Calculated properties

the vaporization of solid Ta₂I₁₀ to Ta₂I₁₀(g) (hypothetical P1̄ molecular crystal with the packing of its Nb counterpart, primitive cell with Z = 1) was studied in rev-vdW-DF2 (remark: this method missed its lab check on differences between like compounds; this functional's sublimation energies depend on the pseudopotentials), where its static sublimation energy without vibrational contributions equals 211.5 kJ mol⁻¹, its heat of sublimation at 298 K equals 206.6 kJ mol⁻¹, its E(unrelaxed isolated molecule) − E(crystal per molecule) equals 212.8 kJ mol⁻¹ and its negative of the intramolecular strain energy in the crystal equals -1.3 kJ mol⁻¹.
Within LAK on r2SCAN geometries, an O atom (bonded to 1 In and 2 Ga; 3.11 Å from the defect) (the lower in coupling of 2 such) at an O vacancy holding one H (charge -1; as H on metal; the missing O was bonded to 3 In and 1 Zn; nearest metals Zn at 1.6 Å, In at 1.9 Å, In at 2.4 Å, In at 2.4 Å and Ga at 3.5 Å) in amorphous InGaZnO₄ (remark: such values missed their lab check; a learned potential made the glass; metals trap two of the electrons, and in HSE06 such forms are almost never as stable as charge +1) is found to have a C_Q(¹⁷O) of 4.73 MHz.
Within r2SCAN+rVV10, the reaction Ga(C2H5)2* → GaH(C2H5)* + C2H4(g) (β-hydride elimination; the group's β H atom goes to the Ga atom that bore the alkyl) at the two atoms of one dimer (Si-Ga(C2H5)2 and Si-H) on otherwise H-passivated Si(001)-(2 × 1) surface (simulation cell of area 2.36 nm²) (remark: the saddle covers only part of the step) is found to have a TS bond length of the new H-Ga bond of 1.66 angstrom, a saddle-point distance R(C···H) of the bond broken in the reaction of 1.75 angstrom, a Ga-C distance at the transition state (a bond that the reaction breaks, shorter of two) of 2.16 Å, a Ga-C distance at the transition state (a bond that the reaction breaks, longer of two) of 2.29 Å and a saddle-point imaginary-mode frequency (lower bound) of 638 cm⁻¹.
PF3 adsorbed on Co/Si-terminated CoSi2(110) was studied in r2SCAN+rVV10//rev-vdW-DF2 (remark: the same calculation in rev-vdW-DF2 missed its lab check), where its ΔE_ads (negative for stable adsorption) equals -1.79 eV and its formation energy referenced to gas-phase HF, PH₃ and H₂ equals -3.19 eV.
The point defect Ruᵢ in cubic Y₂O₃ was studied in r2SCAN meta-GGA, where its Bader charge of the Ru atom in charge state +5 equals 1.92 e, its Bader charge of the Ru atom in charge state +4 equals 1.61 e, its Bader charge of the Ru atom in charge state +3 equals 1.28 e, its Bader charge of the Ru atom in charge state +2 equals 0.88 e, its Bader charge of the Ru atom in charge state +1 equals 0.49 e and its Bader charge of the Ru atom in charge state 0 equals 0.09 e.
Within RPBE on r2SCAN geometries, Ca on Mo's site at the top of the slip by 1/2[11-1] on (112) in Mo in Im-3m (remark: not checked against measurements; the reference site may not be converged) is found to have a segregation energy at the site closest to the fault plane (negative = bound) of -0.904 eV.
Within harmonic transition-state theory on optB88-vdW//rev-vdW-DF2, the reaction C2H6* → 2 CH3* on Si-terminated C54-TiSi2(111) (remark: the same calculation in rev-vdW-DF2 missed its lab check on barriers) is found to have a log10 k_fwd (s⁻¹) at 200 °C of -14.0, a log10 k_fwd (s⁻¹) at 300 °C of -9.4, a log10 k_fwd (s⁻¹) at 400 °C of -6.1, a lg(k_rev/s⁻¹) at 300 °C, site-normalised, unit coverages of -6.9 and a log₁₀ of the surface reaction probability per collision from the gas phase at 300 °C of -21.0.
An O atom (bonded to 3 Zr at 2.04 to 2.12 Å; 1.6 Å into the amorphous Hf0.5Zr0.5O2 from the interface) in a stack of a-Hf₀.₅Zr₀.₅O₂-coated a-SiO₂ was studied in PBEsol ΔSCF on HSE06 geometries (remark: atoms' shifts narrowly missed their lab check; one small model of the interface), where its ΔE_B(O 1s) referenced to the average line position inside the a-Hf₀.₅Zr₀.₅O₂ layer equals 0.43 eV, its ΔE_B(O 1s, initial state) relative to the amorphous Hf₀.₅Zr₀.₅O₂ interior mean equals 0.28 eV and its final-state contribution to the O 1s core-level shift relative to the mean line inside the amorphous Hf₀.₅Zr₀.₅O₂ equals 0.15 eV.